| compound | case | functional | remark | q(EF = E_VBM), a-InGaZnO4 [e] | stable charge state at the CBM of amorphous InGaZnO4 [e] |
|---|---|---|---|---|---|
| vacant Ga site holding 2 added H near the interface between amorphous Al2O3 and the amorphous InGaZnO4 beneath it | z = 2.2 Å into amorphous InGaZnO4, with z = 0 at interface 1 | HISS | one site in one model; shallow levels aren't counted; the passivant doesn't stay bonded at the defect; includes a wider rearrangement of the stack | 5 | -1 |
| N_O-H complex near the a-SiO2/a-InGaZnO4 interface | z = 1.3 Å into amorphous InGaZnO4, with z = 0 at interface 1 | DFT-r2SCAN | one site in one model; shallow levels aren't counted; the passivant doesn't stay bonded at the defect; includes a wider rearrangement of the stack; a more oxidized form may be more stable | 6 | 0.00 |